r2SCAN+U run on triclinic SrSc7Cr8Te8O48 [P-1] finished: crystallographic density Dx = 5.26 g/cm³, E_hull (compound itself excluded from the hull) = 42 meV/atom, density of states at the Fermi energy = 0.17 per eV per atom
r2SCAN+rVV10 run on monoclinic TiSn3Ge8Te12 [Cm] finished: crystallographic density Dx = 6.11 g/cm³, E_hull (compound itself excluded from the hull) = 97 meV/atom, cohesive energy per atom = 3.36 eV/atom, density of states at the Fermi energy = 0.00 per eV per atom
r²SCAN run on hexagonal SrLaNi8B2 [P6/mmm] finished: crystallographic density Dx = 7.76 g/cm³, E_hull (compound itself excluded from the hull) = 1 meV/atom, cohesive energy per atom = 4.91 eV/atom, density of states at the Fermi energy = 0.31 per eV per atom
r2SCAN+rVV10 run on rhombohedral Sb14Te13S8 [R-3] finished: crystallographic density Dx = 5.76 g/cm³, E_hull (compound itself excluded from the hull) = 23 meV/atom, cohesive energy per atom = 2.93 eV/atom